## TlCu2TeSe [I4mm, #107]
r2SCAN results
DOS at the Fermi level (SOC included): 0.28 per eV per atom